First-principles data

dangling bond of Si3≡Si• type near the Si(001)/HfSiO4 interface, 0.6 Å into the Si from interface 1, the upper (001) face of Si against HfSiO4, total charge +1, reaction: Si-H + H in a bond of the channel → bare Si + H2
functional: HSE06 + transition-state theory with a kT/h prefactor
remark: one path at one site in one model; the H2 is bound to the site; this method missed its lab check
log10 k_−1 (k_−1 in s⁻¹, reverse step, ZPE-corrected) at 125 °C: 7.2
log10 k_−1 (k_−1 in s⁻¹, reverse step, ZPE-corrected) at 400 °C: 9.8